Computed values

DFT (LDA) gives the (11-20) surface of ZrWC2 [P-6m2] (9.3 Å film) (remark: doubtful: it includes the strain energy of another functional's geometry) a surface energy σ of 3.89 J/m2.

DFT (LDA) predicts that a ditantalum silicide(101) slab [I4/mcm] (5.9 Å thick layer) (remark: doubtful: it includes the strain energy of another functional's geometry) has a surface energy σ of 3.08 J/m2.

PET-OMAD-S (machine-learned potential) predicts that a β-gold monoselenide(010) slab [C2/m] (3.8 Å thick layer) has a surface energy σ of 0.60 J/m2.

DFT (PBE) predicts that the (100) surface of FeNiB2 [Pmn21] (7.7 Å film) (remark: doubtful) has a surface energy σ of 2.97 J/m2.